{"compound": "Br loss from TaBr5* to give TaBr4* and Br* on the Si-terminated (10-12) facet of TaSi2 already carrying 7.9 Cl adatoms per nm²", "system": "periodic surface cell of 1.53 square nanometres", "method": "rev-vdW-DF2", "remark": "the surface itself rearranges; counts from the reactant's rearranged layer; the top may be too high, as its layer is in a higher form than the reactant's; may include a further rebuilding of the surface", "Ta-Br distance in the transition state (breaking bond) [Å]": 3.55, "magnitude of the transition state's imaginary frequency (rigid slab) [cm-1]": 15, "net Bader charge on the adsorbate in the transition state [e]": -0.20, "zero-point correction to the forward barrier [eV]": -0.01}